Calculated properties

Task: estimate the DFT-r2SCAN result for Al2In3GaN2As4 [Cm, #8].
Answer: electronic DOS in a window of about ±0.4 eV centered on the Fermi energy 0.169 states/eV per atom

Q: What does DFT-PBEsol give for a neutral N interstitial in Sc2Cu2Bi [P4/mbm] (30-atom cell)?
A: The electronic DOS in a window of about ±0.4 eV centered on the Fermi energy is 0.515 states/eV per atom.

Task: estimate the DFT (LDA) result for Ba3Ga2Al3 [P6_3/mmc, #194].
Answer: electronic DOS in a window of about ±0.4 eV centered on the Fermi energy 0.493 states/eV per atom

Q: What does N12 give for the point defect Nb_Zr in ZrTiPd2Cu2In2 [P-4m2, #115] (substituted fraction x = 1/4)?
A: The electronic DOS in a window of about ±0.4 eV centered on the Fermi energy is 0.434 states/eV per atom.

Q: What does DFT-PBEsol give for the point defect Cl_P in Pa3P4 [I-43d, #220] (substituted fraction x = 1/16)?
A: The electronic DOS in a window of about ±0.4 eV centered on the Fermi energy is 1.334 states/eV per atom.

Task: estimate the DFT-PBEsol result for the neutral point defect O_i in Ta11Ru [C2/m, #12] (24-atom simulation cell).
Answer: electronic DOS in a window of about ±0.4 eV centered on the Fermi energy 0.861 states/eV per atom

Task: estimate the DFT-HSE06 result for the point defect In_Ru (site 1 of 2) in Ba4Ru3O10 [Cmce, #64] (substituted fraction x = 1/6).
Answer: electronic DOS in a window of about ±0.4 eV centered on the Fermi energy 0.047 states/eV per atom, spin polarisation in the vicinity of the Fermi level -90.76 %, net spin magnetisation per cell 9 μ_B and max. atomic spin moment ms 1.577 μ_B

Q: What does DFT-HSE06 give for the point defect Al_Zn in Ba2ZnSi3 [Fmmm, #69] (substituted fraction x = 1/4)?
A: The electronic DOS in a window of about ±0.4 eV centered on the Fermi energy is 0.359 states/eV per atom.

Q: What does DFT-HSE06 give for the point defect La_Ca in CaNbPd6 [P4/mmm, #123] (substituted fraction x = 1/4)?
A: The electronic DOS in a window of about ±0.4 eV centered on the Fermi energy is 0.166 states/eV per atom.

Q: What does DFT-PBEsol give for the neutral point defect Mg_Ag in MgAgSn [F-43m, #216] (24-atom simulation cell)?
A: The electronic DOS in a window of about ±0.4 eV centered on the Fermi energy is 0.329 states/eV per atom.

Q: What does r2SCAN+SOC give for BaMoO3 [R-3m, #166]?
A: The electronic DOS in a window of about ±0.4 eV centered on the Fermi energy is 0.410 states/eV per atom.

Task: estimate the optB88-vdW result for Sr2YRh4Sb3 [P-4m2, #115].
Answer: electronic DOS in a window of about ±0.4 eV centered on the Fermi energy 0.675 states/eV per atom

Q: What does DFT-HSE06 give for BaMnGa2Ge [P2/m]?
A: The electronic DOS in a window of about ±0.4 eV centered on the Fermi energy is 0.273 states/eV per atom.

Task: estimate the HISS result for the neutral point defect V_Pd in MoPd12 [Im-3, #204] (26-atom simulation cell).
Answer: electronic DOS in a window of about ±0.4 eV centered on the Fermi energy 0.571 states/eV per atom

Q: What does vdW-DF2 give for the point defect P_C in MgFe3C [R-3m, #166] (substituted fraction x = 1/7)?
A: The electronic DOS in a window of about ±0.4 eV centered on the Fermi energy is 0.881 states/eV per atom, the spin polarisation in the vicinity of the Fermi level is -39.63 %, the net spin magnetisation per cell is 26.81 μ_B and the max. atomic spin moment ms is 1.418 μ_B.

Q: What does DFT-r2SCAN give for the neutral point defect v_N (next to 6 V) in HfVGaN [P-3m1, #164] (32-atom simulation cell)?
A: The electronic DOS in a window of about ±0.4 eV centered on the Fermi energy is 0.484 states/eV per atom.

Task: estimate the DFT-PBEsol result for a neutral C vacancy (site 1 of 2) in Zr4C3P [P63/mmc] (48-atom cell).
Answer: electronic DOS in a window of about ±0.4 eV centered on the Fermi energy 0.277 states/eV per atom

Task: estimate the DFT-r2SCAN result for Pt2NiAl3 [R3m, #160].
Answer: electronic DOS in a window of about ±0.4 eV centered on the Fermi energy 0.475 states/eV per atom

Task: estimate the vdW-DF2 result for the neutral point defect Y_Al (9-fold site) in Y3PdAl5 [P31m, #157] (27-atom simulation cell).
Answer: electronic DOS in a window of about ±0.4 eV centered on the Fermi energy 0.480 states/eV per atom

Task: estimate the DFT-r2SCAN result for argentic oxide [C2/c, #15].
Answer: electronic DOS in a window of about ±0.4 eV centered on the Fermi energy 0.194 states/eV per atom

Q: What does HSE12s give for Ba2Sr2Cu [P4/mmm, #123]?
A: The electronic DOS in a window of about ±0.4 eV centered on the Fermi energy is 0.983 states/eV per atom.

Q: What does DFT-PBEsol give for Y2Pt10AlGa3 [Amm2, #38]?
A: The electronic DOS in a window of about ±0.4 eV centered on the Fermi energy is 0.248 states/eV per atom and the enthalpy of mixing ΔH_mix from the I4/mmm end members YPt5Al2 and YPt5Ga2 is -0.005 meV/atom.

Task: estimate the DFT-PBEsol result for the neutral point defect V_Sc in Sc4ZrN4 [I4/m, #87] (36-atom simulation cell).
Answer: electronic DOS in a window of about ±0.4 eV centered on the Fermi energy 0.314 states/eV per atom

Task: estimate the DFT-PBEsol result for an isolated sheet of Ta2Te3.
Answer: electronic DOS in a window of about ±0.4 eV centered on the Fermi energy 0.448 states/eV per atom

Q: What does BLYP give for the point defect Au_Ga (site 2 of 3) in Ca2ZnGa4Al3 [C222, #21] (substituted fraction x = 1/12)?
A: The electronic DOS in a window of about ±0.4 eV centered on the Fermi energy is 0.234 states/eV per atom.

Task: estimate the MVS result for the point defect S_Se in Sc3SiSe2 [Immm, #71] (25% S doping).
Answer: electronic DOS in a window of about ±0.4 eV centered on the Fermi energy 0.320 states/eV per atom

Task: estimate the mBEEF result for LaCoGe2Si [Fmm2, #42].
Answer: electronic DOS in a window of about ±0.4 eV centered on the Fermi energy 0.344 states/eV per atom

Q: What does HSEsol give for TaW3S4Se4 [Cm, #8]?
A: The electronic DOS in a window of about ±0.4 eV centered on the Fermi energy is 0.198 states/eV per atom.

Task: estimate the DFT-HSE06 result for the point defect Co_Cu (next to 1 Au, 1 Cu and 6 Sn) in AuCuSn2 [R-3, #148] (substituted fraction x = 1/6).
Answer: electronic DOS in a window of about ±0.4 eV centered on the Fermi energy 0.299 states/eV per atom

Q: What does DFT-PBEsol give for RuCo2Cu2Al5 [Amm2]?
A: The electronic DOS in a window of about ±0.4 eV centered on the Fermi energy is 0.453 states/eV per atom, the spin polarisation in the vicinity of the Fermi level is -7.38 %, the GH is 80.84 GPa, the Young's modulus (Voigt–Reuss–Hill average) is 209.5 GPa, the frequency of the highest optical mode at Γ in the computed cell is 392.2 1/cm and the max. atomic spin moment ms is 0.429 μ_B.

Q: What does DFT (LDA) give for the point defect Mn_V in Ta5VSn2 [P-4m2, #115] (substituted fraction x = 1/4)?
A: The electronic DOS in a window of about ±0.4 eV centered on the Fermi energy is 1.031 states/eV per atom, the spin polarisation in the vicinity of the Fermi level is -6.79 %, the net spin magnetisation per cell is 1.734 μ_B and the max. atomic spin moment ms is 2.139 μ_B.

Q: What does DFT-PBEsol give for the neutral point defect V_In (site 3 of 3) in In5Sn2Bi4 [P2/m, #10] (33-atom simulation cell)?
A: The electronic DOS in a window of about ±0.4 eV centered on the Fermi energy is 0.497 states/eV per atom.